compound	case	functional	remark	result
H-terminated Si(110) (one H per surface Si atom)	etch step (*Si)(*SiH)2Si• + CF3I(g) → (*Si)(*SiH)2SiI + CF3(g) (the dangling bond taking I from CF3I), 1.25 nm² surface cell	transition-state theory on rev-vdW-DF2//r2SCAN+rVV10	r2SCAN+rVV10 missed its lab check on barriers; a barrierless path may exist; semilocal DFT tends to lower or remove radicals' barriers; the saddle may be that of another motion	decadic logarithm of the barrier-crossing frequency per vacant site in s⁻¹ from the gas at 1 Torr and 25 °C 4.5; decadic logarithm of the barrier-crossing frequency per vacant site in s⁻¹ from the gas at 1 Torr and 250 °C 3.0; decadic logarithm of the barrier-crossing frequency per vacant site in s⁻¹ from the gas at 1 Torr and 600 °C 2.5
β-Si3N4(0001) at surface densities of 6.0 F nm⁻² and 6.0 NH nm⁻²	etch step (*N)2SiF2 + CF4(g) → (*N)SiF3 + *N(CF3) (CF4 breaking the Si-N back bond; once the site has reacted with 1 HF; the site also has a dative bond to *NH2), 1.50 nm² surface cell	transition-state theory on r2SCAN+rVV10	this method missed its lab check on barriers	decadic logarithm of the barrier-crossing frequency per vacant site in s⁻¹ from the gas at 1 Torr and 25 °C -49.0; decadic logarithm of the barrier-crossing frequency per vacant site in s⁻¹ from the gas at 1 Torr and 250 °C -27.4; decadic logarithm of the barrier-crossing frequency per vacant site in s⁻¹ from the gas at 1 Torr and 600 °C -15.7; log10 of the forward rate constant (s⁻¹) at 25 °C, starting from the adsorbed reactant -42.4; log10 of the forward rate constant (s⁻¹) at 250 °C, starting from the adsorbed reactant -19.5; log10 of the forward rate constant (s⁻¹) at 600 °C, starting from the adsorbed reactant -7.2